* 4H-carborundum in #186, Te_C, 4H, C k site, neutral defect, directionally averaged: r2SCAN + T-matrix and Boltzmann transport (remark: this method missed its lab check; rough, as it's largely extrapolated to long waves) lattice thermal conductivity at 300 K for a defect concentration of 1 × 10²¹ cm⁻³ 44.1 W/(m·K)